Simulation summary

At the HSE06 level, Ni4Fe5Si3 [Imm2, #44] (Imm2 ordering, 83% unlike pairs) shows a theoretical energy band gap of 0.0 eV. According to vdW-DF-C09, Mo2Cr4Ti [R-3m, #166] has a near-Fermi-level density of states (DOS, window half-width ≈ 0.2 eV) of 0.554 states/eV per atom.